r²SCAN gives ordered SrSn0.5Si0.5N2 (I-4) a ΔHf of -0.9 eV/atom.

r²SCAN predicts that SrCaZr10Bi2N5 (Imm2) has a ΔHf of -1.3 eV/atom.

r²SCAN predicts that Cs2TeI6 (Fm-3m) has a ΔHf of -1.0 eV/atom.

r²SCAN gives SrZn2 (Imma) a ΔHf of -0.2 eV/atom.

As measured, La2O3 (A-type, P-3m1) has a formation enthalpy of -1794 kJ/mol. r²SCAN gives La2O3 (P42/nmc) a ΔHf of -3.6 eV/atom.

r²SCAN predicts that Nb9C6Sb2 (Cm) has a ΔHf of -0.5 eV/atom.

r2SCAN+rVV10 gives Sc4AsS3 (I4/mmm) a ΔHf of -2.0 eV/atom.

r2SCAN+rVV10 predicts that HgCd3Te4 (Amm2) has a ΔHf of -0.4 eV/atom.

r2SCAN+rVV10 predicts that CsTi3Sb3 (C2/m) has a ΔHf of -0.6 eV/atom.

r²SCAN predicts that Zr4AlPb2N2 (R3m) has a ΔHf of -1.0 eV/atom.

r2SCAN+rVV10 predicts that (N2)(N2O4) (P42/mnm) has a ΔHf of -0.2 eV/atom.

r2SCAN+rVV10 gives Sn5O6 (P2_1/c) a ΔHf of -1.6 eV/atom.

r²SCAN predicts that Tl2Sc6Sb3Te6 (P-31m) has a ΔHf of -1.1 eV/atom.

r²SCAN gives Ba3LaPd4 (P2_1/m) a ΔHf of -0.6 eV/atom.

r²SCAN gives BaCu3PaSe5 (C2/m) a ΔHf of -1.1 eV/atom.

r²SCAN predicts that CaFe2Al8Si2 (Cmcm) has a ΔHf of -0.2 eV/atom.

HSE06 gives Rb2BaPt2(CN)8 (P4/mmm) a ΔHf of -0.2 eV/atom.

r²SCAN gives ordered PbZr0.75Ti0.25O3 (Pm) a ΔHf of -2.7 eV/atom.

r²SCAN predicts that Rb3AsSe4 (Pnma) has a ΔHf of -1.0 eV/atom.

HSE06 gives Cu2TiO3 (Fd-3m) a ΔHf of -1.7 eV/atom.

r²SCAN predicts that Ni3Cr4O9 (C2/c) has a ΔHf of -1.9 eV/atom.

r²SCAN predicts that KCdP (P6_3/mmc) has a ΔHf of -0.5 eV/atom.

r2SCAN+rVV10 predicts that ZnAl2Te4 (I-4) has a ΔHf of -0.6 eV/atom.

HSE06 predicts that Sr16Ti15PoO48 (R-3) has a ΔHf of -3.2 eV/atom.

r²SCAN predicts that Ru3Ir2ZnSi4 (P2_12_12_1) has a ΔHf of -0.6 eV/atom.

r²SCAN gives LiRh6In5 (C2/m) a ΔHf of -0.5 eV/atom.

r²SCAN predicts that Gd8Cr7O24 (P-1) has a ΔHf of -3.1 eV/atom.

r2SCAN+U+rVV10 predicts that TlVO3 (Pbcm) has a ΔHf of -2.0 eV/atom.

r²SCAN predicts that VBe3 (P63/mmc) has a ΔHf of -0.1 eV/atom.

r2SCAN+rVV10 gives CsSm2AsS2 (P-3m1) a ΔHf of -2.0 eV/atom.

HSEsol predicts that Cs20IrAs3S16F8 (Amm2) has a ΔHf of -1.5 eV/atom.

HSE06 gives Ba2IrNbO6 (P63mc) a ΔHf of -2.5 eV/atom.